First-principles data

Ag2Cr3TaS8 [R-3m], neutral Cr-on-Ag antisite, 28-atom cell, from the pure elements; DFT-PBEsol; formation energy: 0.04 eV
Sn3Nb4 [I4/mmm]; DFT-HSE06; mean density of states in a window of roughly ±0.2 eV centred on EF: 0.453 states/eV per atom
Ga2Al2AsSb3 [Cm], (010) surface, 4.3 Å film; DFT-HSE06; ionisation energy: 5.49 eV
MoTi4Zr2N7 [P-1], neutral vacant N site (next to 2 Mo and 4 Ti), 42 atoms/cell; DFT (LDA); mean density of states in a window of roughly ±0.4 eV centred on EF: 0.370 states/eV per atom
LuRbO2 [P6_3/mmc], neutral Cu interstitial, 32-atom supercell, referenced to the pure elements; DFT-r2SCAN; formation energy: 5.55 eV
AlRh4Mg2Si [P4/mmm]; MACE-MPA-0 (machine-learned potential); mean atomic volume: 13.9 A^3/atom
Ru2Y4Mg3 [P2/m], (110)-oriented surface, 10.2 Å thin film; AM05; calculated band gap Eg: 0.00 eV
InCs2Cl5 [P4/mmm], Se incorporated on the Cl sublattice (6-fold site), 1-in-20 replacement; PBEsol+D3(BJ); total spin magnetic moment of the cell: 1 μ_B; largest local spin magnetic moment μ_spin: 0.788 μ_B
In2Al3PAs4 [Cm], (010) surface, 6.1 Å film; HSE12; electron affinity (EA): 4.57 eV
rutile-type calcium dichloride, (101)-oriented surface, 3.5 Å thin film; HSEsol; calculated direct band gap: 5.713 eV; vs experiment: bulk CaCl2 (Pnnm): band gap 10.5 eV (single crystal, XPS and quantum yield)
AgPd14Nb [P4/mmm], neutral Nb on the Pd site (site 5 of 5), 32 atoms/cell; vdW-DF; mean density of states in a window of roughly ±0.4 eV centred on EF: 0.798 states/eV per atom
Ir4Co4RhTi3 [P2/m]; mBEEF; mean density of states in a window of roughly ±0.4 eV centred on EF: 0.602 states/eV per atom; spin polarisation of the electronic states near the Fermi level: -23.12 %; largest local spin magnetic moment μ_spin: 1.792 μ_B